Computed values

Within HSE06, PdPt9Al6 (Cm) (middle pair) (remark: doubtful: it includes the strain energy of another functional's geometry) is found to have a pairwise interaction energy ΔE<sub>int</sub> (positive = repulsive) of -0.006 eV.

Fr<sub>2</sub>I<sub>4</sub>Sn(100) surface (I4/mmm, no. 139) (9.2 Å film) was studied in HSE06, where its valence band maximum below the vacuum level equals 5.01 eV.

Within HSEsol, Co<sub>3</sub>Mn(100) surface (I4/mmm, no. 139) (3.5 Å film) (remark: doubtful: it includes the strain energy of another functional's geometry) is found to have an E<sub>surf</sub> of 1.66 J/m².

Within MACE-MPA-0 (machine-learned potential), SnSi3O8 (P3m1) is found to have a highest zone-center phonon frequency of the computed cell of 1193 cm⁻¹.

Cd<sub>5</sub>Mg<sub>3</sub>Si<sub>4</sub> (P-43m, no. 215) was studied in PBEsol (remark: doubtful), where its index of refraction at 589 nm equals 5.225 and its index of refraction at 193 nm equals 0.403.

A (100)-oriented slab of Pd<sub>2</sub>Si<sub>2</sub>Sr (about 8 Å thick, with Zn for the outermost Pd) was studied in HSE06, where its average DOS within approximately ±0.2 eV of the Fermi level equals 0.270 states/eV per atom.

Within PET-OMat-S (machine-learned potential), Sb<sub>3</sub>Ti<sub>5</sub> (I4/mcm, no. 140) is found to have an arithmetic mean of the Voigt and Reuss shear moduli of 48.63 GPa, an E<sub>Hill</sub> of 127.6 GPa, a C<sub>11</sub> of 211.8 GPa, a C<sub>12</sub> of 92.49 GPa, a C<sub>13</sub> of 60.58 GPa and a C<sub>33</sub> of 178.9 GPa.

FeHf<sub>4</sub>(100) surface (I4/m, no. 87) (11.5 Å film) was studied in HISS, where its computed energy gap equals 0.00 eV.